Relaxed structures from a DFT study of interstitial Si at the perfect 60° dislocation in Si (Fd-3m)

They can include metastable forms and reference structures, such as a clean host or a free molecule. Learned potentials proposed many of the starting structures, and made any amorphous part.

The defect in the dipole's cell (Si577, charge +2), relaxed in r2SCAN:
577
Lattice="18.2425 -18.9558 -1.0481 21.6862 18.9558 0.6063 0 0 15.3992" pbc="T T T"
Si 23.819 -0.407 -0.175
Si 17.607 -2.754 -0.069
Si 30.001 -2.008 -0.106
Si 25.962 0.448 -0.144
Si 19.835 -16.202 0.01
Si 22.115 -15.41 0.022
Si 20.029 -6.719 0.045
Si 22.237 -5.928 0.043
Si 15.458 -3.593 -0.001
Si 22.047 -3.563 -0.039
Si 28.426 -3.607 0.014
Si 24.245 -2.753 -0.031
Si 15.552 -15.369 0.063
Si 15.665 -13.035 0.132
Si 22.266 -13.046 0.07
Si 24.534 -12.294 0.11
Si 17.865 -12.227 0.085
Si 17.89 -9.874 0.103
Si 24.555 -9.91 0.105
Si 20.098 -9.08 0.078
Si 13.49 -6.834 0.139
Si 26.749 -6.737 0.114
Si 15.631 -5.946 0.079
Si 11.296 -3.175 0.136
Si 13.533 -9.151 0.169
Si 26.802 -9.133 0.165
Si 28.991 -5.916 0.189
Si 11.334 -9.889 0.338
Si 10.896 -0.926 0.327
Si 9.125 -6.145 0.472
Si 32.169 -2.37 0.476
Si 38.83 -0.419 0.52
Si 32.555 -0.073 0.509
Si 6.914 -6.798 0.598
Si 9.145 -3.859 0.589
Si 34.758 0.548 0.553
Si 35.033 2.854 0.73
Si 5.006 -2.745 0.756
Si 30.806 3.831 0.908
Si 33.022 6.761 0.876
Si 5.45 -0.409 0.969
Si 7.72 0.317 1.035
Si 1.173 0.411 0.975
Si 30.804 6.117 0.998
Si 8.409 2.626 1.133
Si 28.599 9.849 1.125
Si 28.69 3.004 1.228
Si 10.845 3.298 1.341
Si 10.842 5.751 1.296
Si 26.473 6.736 1.27
Si 13.085 9.07 1.317
Si 26.415 9.074 1.275
Si 24.311 13.059 1.345
Si 29.155 0.724 1.36
Si 17.675 5.92 1.435
Si 24.302 5.925 1.389
Si 13.094 6.643 1.361
Si 19.889 6.711 1.43
Si 19.838 9.075 1.403
Si 15.341 9.871 1.38
Si 22.051 9.874 1.373
Si 22.103 12.235 1.397
Si 15.398 12.268 1.384
Si 17.675 13.029 1.42
Si 24.478 15.413 1.423
Si 15.62 2.734 1.495
Si 22.312 2.744 1.537
Si 17.83 3.553 1.515
Si 24.469 3.575 1.472
Si 17.869 15.397 1.479
Si 20.151 16.195 1.482
Si 13.971 -0.447 1.672
Si 20.523 -0.408 1.727
Si 16.11 0.397 1.661
Si 22.705 0.4 1.737
Si 27.152 -0.319 1.826
Si 18.723 -3.564 1.876
Si 14.365 -2.798 1.917
Si 20.903 -2.758 1.868
Si 16.549 -16.222 1.975
Si 18.78 -15.396 1.95
Si 18.935 -13.035 2.004
Si 21.17 -12.242 1.998
Si 21.206 -9.875 2.006
Si 16.792 -9.091 2.034
Si 23.44 -9.094 2.023
Si 16.725 -6.739 2.007
Si 23.382 -6.716 1.985
Si 18.908 -5.924 1.963
Si 25.612 -5.913 2.026
Si 12.356 -3.907 2.043
Si 25.411 -3.535 1.962
Si 27.62 -2.654 2.043
Si 14.586 -12.249 2.067
Si 14.609 -9.915 2.094
Si 27.965 -9.922 2.112
Si 30.216 -6.617 2.15
Si 12.429 -6.188 2.115
Si 32.523 -5.868 2.248
Si 10.232 -9.166 2.298
Si 10.225 -6.867 2.361
Si 32.796 -3.493 2.413
Si 35.105 -2.747 2.406
Si 31.322 0.712 2.361
Si 5.868 -5.97 2.543
Si 8.131 -2.947 2.544
Si 35.599 -0.407 2.484
Si 37.846 0.39 2.483
Si 5.948 -3.643 2.651
Si 33.989 3.639 2.683
Si 10.85 -0.891 2.771
Si 31.782 2.966 2.788
Si 34.066 5.963 2.78
Si 2.214 -0.397 2.904
Si 4.496 0.406 2.937
Si 8.573 -0.665 2.956
Si 4.966 2.744 2.997
Si 29.717 6.819 2.967
Si 29.694 9.121 3.03
Si 7.308 3.467 3.061
Si 7.421 5.857 3.094
Si 27.568 5.977 3.192
Si 9.71 6.601 3.199
Si 11.959 9.904 3.225
Si 25.324 9.898 3.194
Si 25.356 12.234 3.247
Si 12.15 2.634 3.321
Si 27.682 3.634 3.272
Si 14.285 5.887 3.307
Si 16.519 6.701 3.346
Si 23.197 6.722 3.31
Si 16.481 9.082 3.314
Si 23.141 9.076 3.289
Si 18.722 9.864 3.327
Si 18.78 12.233 3.343
Si 21.022 13.031 3.332
Si 25.562 2.781 3.416
Si 14.396 3.504 3.384
Si 21.178 3.557 3.442
Si 21.009 5.916 3.359
Si 21.216 15.391 3.399
Si 23.456 16.221 3.373
Si 12.688 0.316 3.501
Si 18.99 2.755 3.461
Si 17.212 -0.414 3.629
Si 19.377 0.407 3.625
Si 23.887 -0.399 3.697
Si 26.053 0.47 3.732
Si 15.468 -3.595 3.846
Si 22.048 -3.561 3.822
Si 11.216 -2.992 3.847
Si 17.614 -2.758 3.791
Si 19.845 -16.193 3.867
Si 15.49 -15.422 3.907
Si 22.121 -15.393 3.874
Si 22.278 -13.027 3.922
Si 17.846 -12.249 3.936
Si 20.091 -9.087 3.929
Si 20.028 -6.722 3.895
Si 15.631 -5.949 3.936
Si 22.238 -5.927 3.898
Si 24.25 -2.749 3.858
Si 15.638 -13.07 3.975
Si 24.548 -12.265 3.96
Si 17.882 -9.889 3.954
Si 24.586 -9.874 3.956
Si 13.541 -9.176 4.05
Si 26.841 -9.077 4.017
Si 13.505 -6.868 4.045
Si 26.821 -6.654 3.97
Si 29.076 -5.766 4.041
Si 29.069 -3.325 3.959
Si 11.335 -9.898 4.196
Si 31.533 -2.628 4.221
Si 9.134 -6.095 4.31
Si 32.163 -0.313 4.278
Si 6.922 -6.762 4.441
Si 9.137 -3.798 4.412
Si 38.863 -0.425 4.395
Si 34.482 0.419 4.364
Si 5.03 -2.747 4.621
Si 34.953 2.749 4.574
Si 33.018 6.753 4.736
Si 1.177 0.419 4.832
Si 30.811 3.797 4.779
Si 5.552 -0.422 4.86
Si 30.804 6.091 4.862
Si 7.891 0.295 4.973
Si 8.442 2.631 4.994
Si 28.599 9.886 4.973
Si 26.441 6.816 5.084
Si 26.402 9.135 5.101
Si 10.861 3.306 5.201
Si 10.849 5.755 5.152
Si 24.299 5.936 5.232
Si 13.099 6.644 5.213
Si 13.087 9.069 5.171
Si 15.345 9.871 5.231
Si 22.052 9.877 5.221
Si 22.104 12.237 5.249
Si 15.394 12.265 5.237
Si 24.317 13.054 5.195
Si 15.609 2.736 5.342
Si 28.728 2.952 5.272
Si 24.453 3.583 5.325
Si 17.671 5.919 5.285
Si 19.887 6.709 5.28
Si 19.837 9.076 5.253
Si 17.678 13.022 5.274
Si 24.492 15.411 5.283
Si 22.3 2.754 5.381
Si 17.825 3.55 5.365
Si 17.912 15.384 5.364
Si 20.177 16.19 5.35
Si 13.837 -0.49 5.494
Si 16.004 0.388 5.496
Si 20.531 -0.407 5.564
Si 22.696 0.411 5.564
Si 18.727 -3.568 5.732
Si 20.906 -2.757 5.723
Si 27.244 -0.32 5.706
Si 16.528 -16.227 5.819
Si 18.768 -15.4 5.798
Si 21.17 -12.24 5.848
Si 23.401 -6.704 5.833
Si 18.914 -5.926 5.814
Si 12.278 -3.734 5.804
Si 25.52 -3.509 5.786
Si 14.361 -2.799 5.753
Si 27.778 -2.64 5.847
Si 18.931 -13.039 5.854
Si 14.597 -12.27 5.921
Si 21.212 -9.871 5.855
Si 16.795 -9.092 5.884
Si 23.449 -9.084 5.872
Si 16.732 -6.738 5.858
Si 12.38 -6.057 5.93
Si 25.636 -5.89 5.874
Si 14.625 -9.945 5.953
Si 27.972 -9.911 5.962
Si 30.226 -6.607 5.994
Si 10.236 -9.139 6.139
Si 32.518 -5.864 6.106
Si 10.216 -6.839 6.202
Si 32.651 -3.477 6.159
Si 35.01 -2.749 6.209
Si 35.512 -0.417 6.284
Si 37.791 0.389 6.305
Si 31.396 0.658 6.253
Si 5.885 -5.96 6.4
Si 8.195 -2.945 6.418
Si 29.11 0.874 6.404
Si 5.996 -3.631 6.514
Si 34.01 3.632 6.535
Si 31.824 2.944 6.641
Si 34.077 5.956 6.63
Si 2.203 -0.399 6.743
Si 4.462 0.417 6.751
Si 4.968 2.75 6.84
Si 29.708 6.853 6.806
Si 8.78 -0.721 6.912
Si 7.31 3.485 6.902
Si 7.424 5.871 6.939
Si 29.698 9.15 6.87
Si 27.505 6.16 7.025
Si 9.711 6.612 7.047
Si 27.584 3.876 7.075
Si 23.142 9.083 7.138
Si 11.961 9.914 7.075
Si 25.328 9.905 7.054
Si 25.368 12.241 7.102
Si 12.155 2.604 7.181
Si 14.395 3.495 7.239
Si 14.284 5.88 7.161
Si 21.012 5.919 7.21
Si 16.517 6.699 7.199
Si 23.198 6.73 7.158
Si 16.479 9.08 7.168
Si 18.721 9.86 7.18
Si 18.775 12.227 7.199
Si 21.019 13.024 7.186
Si 23.452 16.216 7.225
Si 18.991 2.758 7.311
Si 25.562 2.795 7.254
Si 21.181 3.559 7.296
Si 21.219 15.382 7.264
Si 17.207 -0.407 7.444
Si 12.754 0.292 7.424
Si 23.818 -0.396 7.525
Si 19.385 0.41 7.458
Si 25.96 0.448 7.533
Si 17.591 -2.752 7.626
Si 19.839 -16.2 7.714
Si 22.121 -15.401 7.723
Si 20.034 -6.72 7.744
Si 22.245 -5.922 7.743
Si 15.447 -3.591 7.697
Si 22.083 -3.556 7.656
Si 24.296 -2.736 7.673
Si 15.493 -15.428 7.764
Si 15.64 -13.077 7.833
Si 22.279 -13.031 7.771
Si 24.551 -12.267 7.811
Si 17.845 -12.248 7.786
Si 17.884 -9.888 7.803
Si 24.59 -9.872 7.807
Si 20.095 -9.084 7.778
Si 13.489 -6.829 7.838
Si 26.833 -6.643 7.82
Si 15.628 -5.943 7.778
Si 29.086 -3.299 7.842
Si 11.296 -3.17 7.837
Si 13.535 -9.146 7.867
Si 26.846 -9.069 7.867
Si 29.088 -5.75 7.892
Si 11.337 -9.877 8.037
Si 10.898 -0.922 8.029
Si 31.539 -2.622 8.078
Si 9.127 -6.135 8.174
Si 38.824 -0.423 8.23
Si 32.245 -0.319 8.177
Si 34.523 0.402 8.234
Si 6.914 -6.783 8.3
Si 9.145 -3.852 8.29
Si 34.962 2.737 8.427
Si 5.016 -2.748 8.458
Si 30.798 3.847 8.588
Si 33.025 6.776 8.572
Si 5.459 -0.411 8.67
Si 7.726 0.317 8.736
Si 1.171 0.409 8.681
Si 30.811 6.131 8.692
Si 8.413 2.626 8.833
Si 28.595 9.87 8.829
Si 29.059 0.93 8.859
Si 28.632 3.181 8.996
Si 10.848 3.3 9.042
Si 10.845 5.753 8.996
Si 26.427 6.838 8.985
Si 13.085 9.072 9.02
Si 26.391 9.148 8.979
Si 24.314 13.051 9.046
Si 17.675 5.925 9.137
Si 24.292 5.941 9.083
Si 13.096 6.645 9.062
Si 19.891 6.712 9.131
Si 19.839 9.075 9.104
Si 15.342 9.875 9.085
Si 22.053 9.872 9.074
Si 22.104 12.231 9.1
Si 15.387 12.271 9.093
Si 17.667 13.027 9.125
Si 24.492 15.405 9.126
Si 15.622 2.736 9.196
Si 22.308 2.755 9.237
Si 17.831 3.558 9.217
Si 24.461 3.59 9.17
Si 17.84 15.396 9.187
Si 20.134 16.191 9.188
Si 13.972 -0.444 9.373
Si 20.533 -0.4 9.426
Si 16.11 0.4 9.363
Si 22.717 0.416 9.441
Si 20.887 -2.754 9.537
Si 27.199 -0.276 9.477
Si 18.767 -15.399 9.645
Si 18.712 -3.564 9.559
Si 25.515 -3.492 9.63
Si 14.363 -2.795 9.618
Si 16.531 -16.232 9.672
Si 18.933 -13.037 9.701
Si 21.17 -12.237 9.694
Si 21.214 -9.868 9.702
Si 16.788 -9.094 9.73
Si 23.45 -9.078 9.719
Si 16.722 -6.741 9.703
Si 23.404 -6.698 9.678
Si 18.904 -5.923 9.656
Si 25.637 -5.878 9.715
Si 12.355 -3.902 9.744
Si 27.763 -2.598 9.698
Si 14.577 -12.256 9.761
Si 14.605 -9.921 9.79
Si 27.971 -9.916 9.81
Si 30.218 -6.608 9.846
Si 12.432 -6.183 9.815
Si 10.236 -9.154 9.997
Si 32.508 -5.859 9.969
Si 32.62 -3.469 10.032
Si 31.179 0.728 9.986
Si 10.227 -6.857 10.062
Si 34.989 -2.747 10.071
Si 5.869 -5.97 10.249
Si 8.134 -2.946 10.248
Si 35.515 -0.42 10.16
Si 37.788 0.386 10.166
Si 5.953 -3.644 10.356
Si 33.966 3.625 10.359
Si 10.852 -0.891 10.473
Si 31.764 2.95 10.458
Si 34.058 5.95 10.468
Si 2.224 -0.402 10.6
Si 4.503 0.405 10.635
Si 8.577 -0.665 10.658
Si 4.971 2.744 10.694
Si 29.717 6.84 10.661
Si 29.699 9.137 10.727
Si 7.311 3.469 10.758
Si 7.425 5.861 10.791
Si 27.533 6.101 10.886
Si 9.711 6.606 10.897
Si 11.958 9.913 10.926
Si 25.318 9.912 10.922
Si 12.152 2.634 11.021
Si 27.67 3.803 11.018
Si 14.287 5.887 11.007
Si 23.196 6.722 11.016
Si 16.479 9.088 11.02
Si 23.139 9.076 10.994
Si 18.723 9.863 11.03
Si 18.776 12.232 11.045
Si 25.353 12.242 10.962
Si 21.021 13.027 11.034
Si 25.588 2.832 11.103
Si 14.398 3.504 11.084
Si 21.179 3.559 11.146
Si 21.008 5.918 11.063
Si 16.52 6.705 11.051
Si 21.222 15.387 11.09
Si 23.463 16.214 11.07
Si 12.69 0.317 11.202
Si 18.991 2.756 11.162
Si 17.215 -0.414 11.328
Si 19.381 0.408 11.324
Si 23.942 -0.363 11.39
Si 26.132 0.526 11.409
Si 15.468 -3.597 11.543
Si 22.023 -3.553 11.472
Si 17.614 -2.759 11.483
Si 24.21 -2.731 11.467
Si 19.843 -16.195 11.557
Si 15.476 -15.423 11.601
Si 22.119 -15.394 11.567
Si 22.276 -13.028 11.617
Si 17.841 -12.25 11.631
Si 17.879 -9.889 11.649
Si 20.089 -9.086 11.622
Si 20.026 -6.721 11.586
Si 15.628 -5.952 11.633
Si 22.234 -5.921 11.581
Si 11.219 -2.992 11.552
Si 15.631 -13.07 11.669
Si 24.547 -12.267 11.655
Si 24.583 -9.876 11.652
Si 13.532 -9.186 11.745
Si 26.838 -9.078 11.713
Si 13.501 -6.875 11.743
Si 26.813 -6.656 11.663
Si 29.06 -5.758 11.736
Si 29.005 -3.313 11.707
Si 11.324 -9.919 11.888
Si 9.136 -6.095 12.013
Si 31.475 -2.59 11.952
Si 32.062 -0.256 11.952
Si 34.423 0.43 12.047
Si 6.925 -6.765 12.145
Si 9.139 -3.798 12.116
Si 38.851 -0.424 12.063
Si 5.03 -2.748 12.323
Si 34.931 2.754 12.258
Si 30.714 3.729 12.43
Si 32.995 6.727 12.421
Si 1.17 0.418 12.513
Si 30.78 6.034 12.537
Si 5.554 -0.423 12.559
Si 7.892 0.294 12.674
Si 8.443 2.631 12.693
Si 28.602 9.881 12.677
Si 28.68 2.685 12.772
Si 10.85 5.754 12.849
Si 26.446 6.822 12.827
Si 26.403 9.139 12.83
Si 10.862 3.306 12.899
Si 24.302 5.935 12.938
Si 13.099 6.645 12.912
Si 13.087 9.069 12.868
Si 15.34 9.882 12.939
Si 22.052 9.874 12.926
Si 24.317 13.053 12.908
Si 15.61 2.733 13.042
Si 24.463 3.58 13.024
Si 17.672 5.916 12.987
Si 19.888 6.708 12.984
Si 19.837 9.074 12.955
Si 22.104 12.235 12.95
Si 15.383 12.283 12.951
Si 17.67 13.027 12.975
Si 17.887 15.392 13.007
Si 24.493 15.41 12.986
Si 20.163 16.191 13.021
Si 22.307 2.756 13.084
Si 17.826 3.548 13.066
Si 13.839 -0.495 13.194
Si 16.006 0.385 13.196
Si 20.546 -0.405 13.258
Si 22.716 0.414 13.256
Si 18.731 -3.565 13.423
Si 25.307 -3.561 13.402
Si 20.911 -2.756 13.404
Si 27.465 -2.696 13.44
Si 27.242 -0.3 13.429
Si 16.535 -16.217 13.507
Si 18.772 -15.399 13.489
Si 18.929 -13.039 13.548
Si 21.165 -12.248 13.544
Si 23.366 -6.73 13.524
Si 18.916 -5.924 13.509
Si 12.282 -3.741 13.506
Si 14.366 -2.804 13.455
Si 14.597 -12.264 13.616
Si 14.624 -9.941 13.649
Si 21.198 -9.881 13.55
Si 16.796 -9.089 13.58
Si 23.431 -9.106 13.566
Si 16.733 -6.736 13.554
Si 12.379 -6.066 13.631
Si 25.589 -5.928 13.554
Si 27.965 -9.917 13.658
Si 30.211 -6.609 13.682
Si 10.232 -9.16 13.836
Si 32.506 -5.831 13.829
Si 32.74 -3.429 13.82
Si 10.215 -6.855 13.9
Si 35.078 -2.723 13.883
Si 35.537 -0.381 13.951
Si 37.812 0.398 13.981
Si 31.484 0.745 13.996
Si 5.886 -5.963 14.103
Si 8.193 -2.946 14.12
Si 5.994 -3.633 14.217
Si 34.005 3.647 14.223
Si 31.794 3.022 14.32
Si 34.073 5.966 14.32
Si 2.194 -0.396 14.431
Si 4.457 0.417 14.445
Si 29.334 0.077 14.46
Si 4.964 2.749 14.536
Si 29.711 6.811 14.491
Si 8.777 -0.722 14.614
Si 7.308 3.482 14.598
Si 7.42 5.867 14.636
Si 29.695 9.117 14.567
Si 27.673 3.685 14.658
Si 27.546 6.009 14.704
Si 9.709 6.608 14.744
Si 23.144 9.078 14.843
Si 11.959 9.911 14.77
Si 25.333 9.894 14.778
Si 25.37 12.235 14.815
Si 12.153 2.602 14.88
Si 14.393 3.493 14.938
Si 14.282 5.879 14.859
Si 21.015 5.916 14.913
Si 16.516 6.696 14.898
Si 23.203 6.723 14.865
Si 16.479 9.077 14.865
Si 18.719 9.861 14.879
Si 18.777 12.23 14.893
Si 21.018 13.026 14.882
Si 21.207 15.386 14.944
Si 23.442 16.221 14.916
Si 18.994 2.753 15.011
Si 25.575 2.786 14.958
Si 21.184 3.554 14.998
Si 17.211 -0.411 15.143
Si 12.753 0.289 15.123
Si 19.39 0.405 15.152
